1. tetragonal LuYAl2O6 (space group P4/mmm), at 6 GPa: DFT-PBEsol volume 9.7 Å³ per atom
2. orthorhombic FeCoPtNi (space group Pmmm): RPBE density of states within about 0.2 eV of the Fermi level 0.761 states/eV per atom, mean Fermi velocity 3.533 10⁵ m/s, spin polarisation near the Fermi level -57.30 %, largest spin moment on one atom 3.032 μB
3. tetragonal HfZrGe2O8 (space group P422): PET-OMAD-S (machine-learned potential) volume 10.2 Å³ per atom
4. orthorhombic K2Au3 (space group Immm): DFT (LDA) calculated band gap 0.00 eV
5. trigonal PtHf4C4Sn (space group P3m1), using the PtTa4C4Sn cell parameters: DFT-HSE06 calculated band gap 0.00 eV
6. rhombohedral In3AlP2As2 (space group R3m): DFT-PBE lattice constant a 4.212 Å, lattice constant c 41.29 Å, density 4.580 g/cm³, mean distance to the nearest neighbour 2.546 Å
7. hexagonal YNbSe2Te2 (space group P-6m2): r2SCAN+D3(BJ) volume 27.4 Å³ per atom
8. monoclinic Ge2SSe (space group P21/m): GLLB-SC hole mass (harmonic mean over directions) 0.529 m_e
9. cubic Sr2Ta2O7 (space group Fd-3m): HSE06@PBE calculated smallest direct gap 3.535 eV [experiment: Sr2Ta2O7 (Cmcm): band gap 4.5 eV]
10. trigonal GaAlNSb (space group P3m1): DFT-r2SCAN density of states at the Fermi level 0.314 states/eV per atom
11. orthorhombic Ba3Ti2SnO9 (space group Pmm2), under uniaxial strain of +4.5% in the [010] direction, other dimensions fixed: DFT-PBEsol (remark: doubtful) hole mass (harmonic mean over directions) 1.187 m_e
12. rhombohedral Hf2BO (space group R-3m): DFT-PBE volume 13.0 Å³ per atom
13. monoclinic TiPtNi2Si4 (space group Pm), +1.6% isotropic strain within the (001) plane: DFT-PBE density of states within about 0.2 eV of the Fermi level 0.359 states/eV per atom, energy relative to the unstrained cell 3.852 meV/atom, mean in-plane stress, positive in tension 2.639 GPa
14. monoclinic TaSi2CGe2 (space group Cm): PET-OMAD-S (machine-learned potential) bulk modulus 114 GPa
15. WMoS4, isolated sheet: DFT-PBE electron affinity 4.16 eV
16. trigonal MgZn3O4 (space group P3m1), -1.6% isotropic strain within the (0001) plane: DFT-r2SCAN hole mass (harmonic mean over directions) 0.789 m_e, energy relative to the unstrained cell 4.178 meV/atom, mean in-plane stress, positive in tension -3.675 GPa